Simulation summary

r²SCAN gives ZnLi2NaF6 (C2/c) a volume of 11.5 Å³ per atom. r²SCAN shifted to the HSE06 gap predicts that Ti3Li2O7 (P2_1/m) has a refractive index at 589 nm (at 21° from a) of 2.11, a refractive index at 589 nm (along b) of 2.12 and a refractive index at 589 nm (at 14° from c) of 2.19.